r²SCAN with spin-orbit coupling predicts that Y2AuSn in Amm2, No. 38 has an average spin splitting at the Fermi level (r2SCAN) of 116 meV.
r²SCAN with spin-orbit coupling gives Bi3InTe4 in Pm an average spin splitting at the Fermi level (r2SCAN) of 27 meV.
r²SCAN with spin-orbit coupling gives CsNbTe3 in P63mc, No. 186 an average spin splitting at the Fermi level (r2SCAN) of 27 meV.